Computed values

formula; system; functional; remark; result
amorphous In-Ga-Zn oxide (In:Ga:Zn = 1:1:2); "O atom (neighbours Zn at 1.98 Å (which has 4 O), In at 2.13 Å (4 O), In at 2.26 Å (6 O), In at 2.34 Å (5 O); 2.13 Å from the defect) at an O vacancy holding one H (charge 0; as H on metal; the missing O was bonded to 1 In, 1 Ga and 2 Zn; nearest metals Zn at 1.9 Å, Ga at 2.0 Å, In at 2.1 Å, Zn at 2.3 Å and Zn at 3.4 Å)"; r²SCAN; "a learned potential made the glass; it may ionize in a larger cell; this form is never the stable one in HSE06"; "net s spin on the atom (in its PAW sphere) 0.007 electrons; net p spin on the atom (in its PAW sphere) 0.060 electrons"
InGaZnO4 in a low-density amorphous state at 4.75 g/cm³; "Zn atom (neighbours O at 1.91, 1.97 and 1.99 Å; nearest metal In at 3.00 Å; 1.96 Å from the defect) at an O vacancy holding one H (charge 0; as H on metal; the missing O was bonded to 1 In, 1 Ga and 1 Zn; nearest metals In at 1.8 Å, Zn at 2.0 Å, Ga at 2.3 Å, In at 3.7 Å and Zn at 4.1 Å)"; LAK on r2SCAN geometries; "a learned potential made the glass; this form is never the stable one in HSE06"; "net s spin on the atom (in its PAW sphere) 0.017 electrons; net p spin on the atom (in its PAW sphere) 0.025 electrons; net d spin on the atom (in its PAW sphere) 0.010 electrons"
gallium zinc oxide (amorphous, 2 Ga per 1 Zn); "Ga atom (neighbours O at 1.78, 1.87 and 1.89 Å; nearest metal Ga at 2.77 Å; 1.82 Å from the defect) with the most spin in its sphere at an O vacancy (charge +1; the missing O was bonded to 2 Ga and 2 Zn; nearest metals Ga at 1.8 Å, Ga at 2.0 Å, Zn at 2.5 Å, Zn at 2.5 Å and Zn at 2.8 Å)"; r²SCAN; "a learned potential made the glass; this form is never the stable one in HSE06"; "net s spin on the atom (in its PAW sphere) 0.058 electrons; net p spin on the atom (in its PAW sphere) 0.065 electrons; net d spin on the atom (in its PAW sphere) 0.014 electrons"
gallium zinc oxide (amorphous, 5 Ga per 1 Zn); "Ga atom (neighbours O at 1.86, 1.91, 1.93, 1.99 and 2.18 Å; nearest metal Ga at 3.01 Å; 4.44 Å from the defect) at an O vacancy (charge +1; the missing O was bonded to 3 Ga; nearest metals Ga at 1.7 Å, Ga at 1.9 Å, Ga at 2.1 Å, Ga at 2.8 Å and Zn at 3.1 Å)"; r²SCAN; "a learned potential made the glass; this form is never the stable one in HSE06"; "net s spin on the atom (in its PAW sphere) 0.004 electrons; net p spin on the atom (in its PAW sphere) 0.003 electrons; net d spin on the atom (in its PAW sphere) 0.001 electrons"
gallium zinc oxide (amorphous, 1 Ga per 5 Zn); "O atom (neighbours Zn at 1.95 Å (which has 4 O), Zn at 2.02 Å (3 O), Zn at 2.05 Å (4 O), Zn at 2.08 Å (4 O); 3.32 Å from the defect) at an O vacancy (charge +1; the missing O was bonded to 4 Zn; nearest metals Zn at 1.8 Å, Zn at 2.0 Å, Zn at 2.2 Å, Zn at 2.7 Å and Zn at 3.6 Å)"; HSE06 on r2SCAN geometries; "a learned potential made the glass; this form is never the stable one in HSE06"; "net s spin on the atom (in its PAW sphere) 0.003 electrons; net p spin on the atom (in its PAW sphere) 0.029 electrons"
amorphous 2:1:3 indium-gallium-zinc oxide; "O atom (neighbours Ga at 1.86 Å (which has 3 O), Zn at 2.02 Å (5 O), In at 2.39 Å (6 O), In at 2.41 Å (6 O); 2.91 Å from the defect) at an O vacancy (charge +1; the missing O was bonded to 1 In, 1 Ga and 2 Zn; nearest metals Ga at 1.8 Å, Zn at 2.2 Å, Zn at 2.3 Å, In at 2.5 Å and Zn at 3.5 Å)"; HSE06 on r2SCAN geometries; "a learned potential made the glass; this form is never the stable one in HSE06"; "net s spin on the atom (in its PAW sphere) 0.005 electrons; net p spin on the atom (in its PAW sphere) 0.055 electrons"
amorphous 5:1:3 indium-gallium-zinc oxide; "In atom (neighbours O at 2.12, 2.14, 2.19, 2.21, 2.23 and 2.24 Å; nearest metal Zn at 2.91 Å; 3.86 Å from the defect) at interstitial H (charge 0; as H on metal; nearest metals Zn at 1.7 Å, In at 2.2 Å, Zn at 2.6 Å, Ga at 3.0 Å and Ga at 3.2 Å)"; LAK on r2SCAN geometries; "a learned potential made the glass; the structure isn't a minimum in HSE06; this form is never the stable one in HSE06"; "net s spin on the atom (in its PAW sphere) -0.001 electrons; net p spin on the atom (in its PAW sphere) -0.001 electrons; net d spin on the atom (in its PAW sphere) 0.000 electrons"
amorphous 1:1:4 indium-gallium-zinc oxide; "Zn atom (neighbours O at 1.97, 2.04 and 2.06 Å; nearest metal Zn at 2.74 Å; 1.7 Å from the defect) with the most spin in its sphere at an O vacancy (charge +1; the missing O was bonded to 1 In and 3 Zn; nearest metals Zn at 1.7 Å, Zn at 1.7 Å, Zn at 1.9 Å, In at 2.4 Å and Ga at 3.6 Å)"; r²SCAN; "a learned potential made the glass; this form is never the stable one in HSE06"; "net s spin on the atom (in its PAW sphere) 0.064 electrons; net p spin on the atom (in its PAW sphere) 0.042 electrons; net d spin on the atom (in its PAW sphere) -0.001 electrons"
a-Ga2O3; "Ga atom (neighbours O at 1.92, 1.96, 1.97, 2.09, 2.14 and 2.17 Å; nearest metal Ga at 3.08 Å; 4.97 Å from the defect) at interstitial H (charge 0; as a hydroxyl; nearest metals Ga at 2.4 Å, Ga at 2.6 Å, Ga at 2.6 Å, Ga at 3.2 Å and Ga at 3.2 Å)"; HSE06 on r2SCAN geometries; "a learned potential made the glass; this form is never the stable one in HSE06"; "net s spin on the atom (in its PAW sphere) 0.011 electrons; net p spin on the atom (in its PAW sphere) 0.006 electrons; net d spin on the atom (in its PAW sphere) 0.001 electrons"
indium gallium oxide (amorphous, 1 In per 2 Ga); "O atom (neighbours Ga at 1.88 Å (which has 4 O), Ga at 2.08 Å (5 O), In at 2.22 Å (5 O), In at 2.35 Å (6 O); 2.41 Å from the defect) at an O vacancy (charge +1; the missing O was bonded to 1 In and 2 Ga; nearest metals Ga at 1.5 Å, Ga at 1.9 Å, In at 2.4 Å, Ga at 3.5 Å and Ga at 3.5 Å)"; LAK on r2SCAN geometries; "a learned potential made the glass; this form is never the stable one in HSE06"; "net s spin on the atom (in its PAW sphere) 0.005 electrons; net p spin on the atom (in its PAW sphere) 0.069 electrons"
amorphous In-Ga-Zn oxide (In:Ga:Zn = 1:3:6); "Zn atom (neighbours O at 1.94, 2.04, 2.06 and 2.16 Å; nearest metal Ga at 3.02 Å; 4.23 Å from the defect) at an O vacancy (charge +1; the missing O was bonded to 1 Ga and 2 Zn; nearest metals Ga at 1.6 Å, Zn at 1.7 Å, Zn at 2.6 Å, Ga at 3.0 Å and Zn at 3.7 Å)"; r²SCAN; "a learned potential made the glass; this form is never the stable one in HSE06"; "net s spin on the atom (in its PAW sphere) 0.001 electrons; net p spin on the atom (in its PAW sphere) 0.000 electrons; net d spin on the atom (in its PAW sphere) 0.003 electrons"
amorphous 1:4:1 indium-gallium-zinc oxide; "O atom (neighbours Ga at 1.85 Å (which has 4 O), Zn at 1.93 Å (3 O), Ga at 2.01 Å (4 O); 2.54 Å from the defect) at an O vacancy holding one H (charge 0; as H on metal; the missing O was bonded to 2 Ga and 1 Zn; nearest metals Ga at 1.8 Å, Ga at 2.0 Å, Zn at 2.1 Å, Ga at 2.9 Å and Ga at 3.6 Å)"; r²SCAN; "a learned potential made the glass; it may ionize in a larger cell; this form is never the stable one in HSE06"; "net s spin on the atom (in its PAW sphere) 0.012 electrons; net p spin on the atom (in its PAW sphere) 0.030 electrons"
amorphous 1:3:2 indium-gallium-zinc oxide; "Ga atom (neighbours O at 1.82, 1.84, 1.84 and 1.86 Å; nearest metal Zn at 2.99 Å; 4.49 Å from the defect) at an O vacancy (charge +1; the missing O was bonded to 2 Ga and 2 Zn; nearest metals Zn at 1.6 Å, Ga at 1.8 Å, Ga at 2.3 Å, Zn at 2.4 Å and Ga at 3.4 Å)"; HSE06 on r2SCAN geometries; "a learned potential made the glass; this form is never the stable one in HSE06"; "net s spin on the atom (in its PAW sphere) 0.002 electrons; net p spin on the atom (in its PAW sphere) 0.003 electrons; net d spin on the atom (in its PAW sphere) 0.001 electrons"
indium zinc oxide (amorphous, 1 In per 3 Zn); "In atom (neighbours O at 2.06, 2.20, 2.20, 2.22 and 2.24 Å; nearest metal Zn at 3.39 Å; 5.4 Å from the defect) at an O vacancy (charge +1; the missing O was bonded to 1 In and 3 Zn; nearest metals In at 1.9 Å, Zn at 2.2 Å, Zn at 2.5 Å, Zn at 2.5 Å and In at 3.3 Å)"; LAK on r2SCAN geometries; "a learned potential made the glass; it may ionize in a larger cell; this form is never the stable one in HSE06"; "net s spin on the atom (in its PAW sphere) 0.003 electrons; net p spin on the atom (in its PAW sphere) 0.000 electrons; net d spin on the atom (in its PAW sphere) 0.000 electrons"
amorphous 1:2:1 indium-gallium-zinc oxide; "Zn atom (neighbours O at 1.88, 1.93 and 1.93 Å; nearest metal Ga at 3.09 Å; 2.0 Å from the defect) at an O vacancy (charge +1; the missing O was bonded to 1 In, 1 Ga and 1 Zn; nearest metals Ga at 2.0 Å, Zn at 2.0 Å, In at 2.9 Å, Ga at 3.1 Å and Ga at 3.2 Å)"; HSE06 on r2SCAN geometries; "a learned potential made the glass; this form is never the stable one in HSE06"; "net s spin on the atom (in its PAW sphere) 0.024 electrons; net p spin on the atom (in its PAW sphere) 0.033 electrons; net d spin on the atom (in its PAW sphere) 0.009 electrons"
amorphous 2:1:1 indium-gallium-zinc oxide; "H atom (neighbours Zn at 1.68 Å (which has 3 O), Ga at 1.70 Å (4 O); nearest O at 2.44 and 2.52 Å; H at 1.94 Å) at an O vacancy holding two H (charge +1; as two H on metals; the missing O was bonded to 1 In, 1 Ga and 1 Zn; nearest metals Zn at 1.7 Å, Ga at 2.0 Å, In at 2.3 Å, Ga at 2.8 Å and Zn at 3.6 Å)"; LAK on r2SCAN geometries; "a learned potential made the glass; the structure isn't a minimum in HSE06; this form is never the stable one in HSE06"; net s spin on the atom (in its PAW sphere) 0.100 electrons